First-principles data

With r²SCAN, we obtain for Zr₂Ni(101) in I4/mcm (10.0 Å film) an E_surf of 1.86 J/m2.
Calculations on beta-Si₃N₄(0001) (5.9 Å film) with WC yield an ionisation energy of 6.19 eV.